Compound  Space group  Functional  Cell volume per atom [Å^3/atom]
BeAg2SiS4  Pc, #7  r2SCAN  19.2
Nb2GeN  P6_3/mmc, #194  r2SCAN  14.1
GaPd2Ca2  C2/c, #15  r2SCAN+rVV10  21.0
PtGeS  Pca2_1, #29  r2SCAN  17.1